DFT results

| crystal | system | method | remark | result |
|---|---|---|---|---|
| a 3-atom Ti cluster on bare C54-TiSi2(001) | lowest form found, including any reaction with the surface | r2SCAN+rVV10 | this method missed its lab check; may include a change of the surface itself; it reacts with the surface, and a lower structure may well be missing; the thin slab distorts; the surface is metastable, as it has a lower form | −E$_{form}$ per atom of the adsorbed cluster, relative to isolated adatoms (positive = stable) -2.08 eV; formation energy per atom with respect to bulk metal -0.25 eV; E$_b$/n relative to isolated gas-phase atoms (positive = bound) 5.12 eV |
| Al_6 cluster on the clean GaN(10$\bar{1}$0) surface | lowest-energy isomer identified, without surface reaction | rev-vdW-DF2 | the same calculation in r2SCAN+rVV10 missed its lab check; the intact adatom is only metastable; a larger cell may hold a lower, longer shape; the flat form isn't level | −E$_{form}$ per atom of the adsorbed cluster, relative to isolated adatoms (positive = stable) 0.62 eV; single-atom removal energy, referenced to an isolated adatom on the surface 0.59 eV |
| Au_4 cluster on the clean RuAl(110) surface | lowest-energy isomer identified, without surface reaction | PBEsol | the same calculation in r2SCAN+rVV10 missed its lab check; a larger cell may hold a lower, longer shape | −E$_{form}$ per atom of the adsorbed cluster, relative to isolated adatoms (positive = stable) 0.24 eV; single-atom removal energy, referenced to an isolated adatom on the surface 0.47 eV; formation energy per atom with respect to bulk metal -0.12 eV; E$_b$/n relative to isolated gas-phase atoms (positive = bound) 3.85 eV; reaction energy for dissociation into adsorbed fragments of 2 and 2 atoms 0.51 eV |
| Mn5/Ir(111) | lowest-energy isomer identified, without surface reaction | RPBE | the same calculation in r2SCAN+rVV10 missed its lab check | −E$_{form}$ per atom of the adsorbed cluster, relative to isolated adatoms (positive = stable) 0.07 eV; single-atom removal energy, referenced to an isolated adatom on the surface 0.18 eV; E$_b$/n relative to isolated gas-phase atoms (positive = bound) 3.36 eV; reaction energy for dissociation into adsorbed fragments of 3 and 2 atoms 0.22 eV |
| Co_4/α-cristobalite SiO$_2$(101), Cl coverage 4.9 per nm² | lowest-energy isomer identified, without surface reaction | r2SCAN+rVV10 | this method missed its lab check; an atom lies within the surface; may include a change of the surface itself; includes the cost of raising sunken adatoms to the surface; a lower flat form between the capping groups may have been missed; a much lower form may have been missed; rests on an intact structure that is metastable against reacting with the surface; the flat form may be barely stable, or a saddle | −E$_{form}$ per atom of the adsorbed cluster, relative to isolated adatoms (positive = stable) 1.31 eV; single-atom removal energy, referenced to an isolated adatom on the surface 2.13 eV |
| Re_2 cluster on the clean InP(110) surface | most stable structure found, including reactions with the surface | rev-vdW-DF2 | the same calculation in r2SCAN+rVV10 missed its lab check; may include a change of the surface itself; an atom lies within the surface; it reacts with the surface, and a lower structure may well be missing | −E$_{form}$ per atom of the adsorbed cluster, relative to isolated adatoms (positive = stable) 1.00 eV; formation energy per atom with respect to bulk metal 2.01 eV; E$_b$/n relative to isolated gas-phase atoms (positive = bound) 6.08 eV |
| Fe_4 cluster on the clean TiC(100) surface | lowest-energy isomer identified, without surface reaction | r2SCAN+rVV10 | this method missed its lab check | −E$_{form}$ per atom of the adsorbed cluster, relative to isolated adatoms (positive = stable) 0.80 eV; single-atom removal energy, referenced to an isolated adatom on the surface 1.55 eV; formation energy per atom with respect to bulk metal 1.04 eV; E$_b$/n relative to isolated gas-phase atoms (positive = bound) 3.84 eV; reaction energy for dissociation into adsorbed fragments of 2 and 2 atoms 1.85 eV |
| Bi_3 on W(110)-(2×1)-O (0.5 ML, threefold hollow sites) | lowest-energy isomer identified, without surface reaction | RPBE | the same calculation in r2SCAN+rVV10 missed its lab check | −E$_{form}$ per atom of the adsorbed cluster, relative to isolated adatoms (positive = stable) -0.05 eV; single-atom removal energy, referenced to an isolated adatom on the surface -0.09 eV; E$_b$/n relative to isolated gas-phase atoms (positive = bound) 2.28 eV |
| a 4-atom Bi cluster on bare MgO(100) | lowest form found, unreacted with the surface | HSE06+D3(BJ)//r2SCAN+rVV10 | the same calculation in r2SCAN+rVV10 missed its lab check | −E$_{form}$ per atom of the adsorbed cluster, relative to isolated adatoms (positive = stable) 1.73 eV; E$_b$/n relative to isolated gas-phase atoms (positive = bound) 2.42 eV; reaction energy for dissociation into adsorbed fragments of 2 and 2 atoms 2.82 eV |
| Al_4/ML-MoSe$_2$ (ML = monolayer) | lowest-energy isomer identified, without surface reaction | r2SCAN+rVV10 | this method missed its lab check | −E$_{form}$ per atom of the adsorbed cluster, relative to isolated adatoms (positive = stable) 0.73 eV; single-atom removal energy, referenced to an isolated adatom on the surface 1.51 eV; formation energy per atom with respect to bulk metal 1.63 eV; E$_b$/n relative to isolated gas-phase atoms (positive = bound) 2.11 eV; reaction energy for dissociation into adsorbed fragments of 2 and 2 atoms 2.14 eV |
| Zn_4 on H-terminated Si(100)-(2×1), one H per dimer atom | lowest-energy isomer identified, without surface reaction | rev-vdW-DF2 | the same calculation in r2SCAN+rVV10 missed its lab check | −E$_{form}$ per atom of the adsorbed cluster, relative to isolated adatoms (positive = stable) 0.08 eV; single-atom removal energy, referenced to an isolated adatom on the surface 0.03 eV; formation energy per atom with respect to bulk metal 0.87 eV; E$_b$/n relative to isolated gas-phase atoms (positive = bound) 0.24 eV; reaction energy for dissociation into adsorbed fragments of 2 and 2 atoms 0.17 eV |
| Au_4 cluster on a 1T-SnS$_2$ monolayer | lowest-energy isomer identified, without surface reaction | PBEsol | the same calculation in r2SCAN+rVV10 missed its lab check; rests on an intact structure that is metastable against reacting with the surface | −E$_{form}$ per atom of the adsorbed cluster, relative to isolated adatoms (positive = stable) 0.55 eV; single-atom removal energy, referenced to an isolated adatom on the surface 0.36 eV |
| a 2-atom Nb cluster on Pt(111) | lowest form found, unreacted with the surface | PBEsol | the same calculation in r2SCAN+rVV10 missed its lab check | −E$_{form}$ per atom of the adsorbed cluster, relative to isolated adatoms (positive = stable) -0.40 eV; single-atom removal energy, referenced to an isolated adatom on the surface -0.80 eV; formation energy per atom with respect to bulk metal 0.47 eV |
| a 6-atom Sn cluster on Ru(0001), with a full layer of H in fcc hollows | lowest form found, unreacted with the surface | r2SCAN+rVV10 | this method missed its lab check; includes the adatoms' reaction with the surface's H; a larger cell may hold a lower, longer shape; rests on an intact structure that is metastable against reacting with the surface | −E$_{form}$ per atom of the adsorbed cluster, relative to isolated adatoms (positive = stable) -0.14 eV; single-atom removal energy, referenced to an isolated adatom on the surface -0.98 eV |
| Pd_2 on Mo(110)-(2×1)-O (0.5 ML, threefold hollow sites) | most stable structure found, including reactions with the surface | r2SCAN+rVV10 | this method missed its lab check; may include a change of the surface itself; it reacts with the surface, and a lower structure may well be missing | −E$_{form}$ per atom of the adsorbed cluster, relative to isolated adatoms (positive = stable) 0.21 eV; E$_b$/n relative to isolated gas-phase atoms (positive = bound) 4.16 eV |
| a 3-atom Ti cluster on bare β-Si3N4(0001) | lowest form found, including any reaction with the surface | r2SCAN+rVV10 | this method missed its lab check; may include a change of the surface itself; it reacts with the surface, and a lower structure may well be missing; the surface is metastable, as it has a lower form | −E$_{form}$ per atom of the adsorbed cluster, relative to isolated adatoms (positive = stable) -0.37 eV; formation energy per atom with respect to bulk metal -1.94 eV; E$_b$/n relative to isolated gas-phase atoms (positive = bound) 6.81 eV |
| supported Mn_4 cluster on bare β-phase Mo$_2$N(001) | lowest-energy isomer identified, without surface reaction | PBEsol | the same calculation in r2SCAN+rVV10 missed its lab check | −E$_{form}$ per atom of the adsorbed cluster, relative to isolated adatoms (positive = stable) 0.37 eV; E$_b$/n relative to isolated gas-phase atoms (positive = bound) 3.73 eV; reaction energy for dissociation into adsorbed fragments of 2 and 2 atoms 1.33 eV |
| cluster of 2 Ag atoms on adsorbate-free Ge(100) in the p(2×2) buckled-dimer reconstruction | lowest-energy isomer identified, without surface reaction | rev-vdW-DF2 | the same calculation in r2SCAN+rVV10 missed its lab check; may include a change of the surface itself | −E$_{form}$ per atom of the adsorbed cluster, relative to isolated adatoms (positive = stable) 0.10 eV; single-atom removal energy, referenced to an isolated adatom on the surface 0.20 eV |
| Pd_3 cluster on a 1T-HfS$_2$ monolayer | lowest-energy isomer identified, without surface reaction | r2SCAN+rVV10 | this method missed its lab check | −E$_{form}$ per atom of the adsorbed cluster, relative to isolated adatoms (positive = stable) -0.19 eV; E$_b$/n relative to isolated gas-phase atoms (positive = bound) 3.49 eV |
| Fe_2 cluster on H-terminated 4H-SiC(0001) (one H per top-layer Si atom) | most stable structure found, including reactions with the surface | PBEsol | the same calculation in r2SCAN+rVV10 missed its lab check; it reacts with the surface, and a lower structure may well be missing | −E$_{form}$ per atom of the adsorbed cluster, relative to isolated adatoms (positive = stable) 0.47 eV; formation energy per atom with respect to bulk metal 2.20 eV; E$_b$/n relative to isolated gas-phase atoms (positive = bound) 3.46 eV |
| Ta_2/F-TiN(111) (full F layer on the next N sites) | most stable structure found, including reactions with the surface | r2SCAN+rVV10 | this method missed its lab check; it reacts with the surface, and a lower structure may well be missing; an idealized termination | −E$_{form}$ per atom of the adsorbed cluster, relative to isolated adatoms (positive = stable) 1.16 eV; formation energy per atom with respect to bulk metal 3.07 eV; E$_b$/n relative to isolated gas-phase atoms (positive = bound) 5.23 eV |
| Co4 cluster adsorbed on the bare (100) surface of distorted cubic TaN | lowest-energy isomer identified, without surface reaction | PBEsol | the same calculation in r2SCAN+rVV10 missed its lab check; the intact adatom is only metastable; a soft, vacancy-free slab, unlike the real crystal; the flat form isn't level | −E$_{form}$ per atom of the adsorbed cluster, relative to isolated adatoms (positive = stable) 0.62 eV; single-atom removal energy, referenced to an isolated adatom on the surface 0.95 eV |
| Sb_6 cluster on the clean TaC(100) surface | lowest-energy isomer identified, without surface reaction | r2SCAN+rVV10 | this method missed its lab check | −E$_{form}$ per atom of the adsorbed cluster, relative to isolated adatoms (positive = stable) -0.27 eV; single-atom removal energy, referenced to an isolated adatom on the surface -0.27 eV; E$_b$/n relative to isolated gas-phase atoms (positive = bound) 3.10 eV; reaction energy for dissociation into adsorbed fragments of 4 and 2 atoms 0.61 eV; reaction energy for dissociation into adsorbed fragments of 3 and 3 atoms 0.16 eV |
| Nb_5 on clean rutile TiO$_2$(110) | lowest-energy isomer identified, without surface reaction | r2SCAN+rVV10 | this method missed its lab check; rests on an intact structure that is metastable against reacting with the surface; depends on the slab's thickness | −E$_{form}$ per atom of the adsorbed cluster, relative to isolated adatoms (positive = stable) 0.81 eV; single-atom removal energy, referenced to an isolated adatom on the surface 0.66 eV; formation energy per atom with respect to bulk metal 1.23 eV; E$_b$/n relative to isolated gas-phase atoms (positive = bound) 5.53 eV; reaction energy for dissociation into adsorbed fragments of 3 and 2 atoms 2.11 eV |